Simulation summary

Q: What does HSE06 give for Tl₃MgNi₂F₉ (P-3m1, No. 164)?
A: The calculated band gap is 4.66 eV.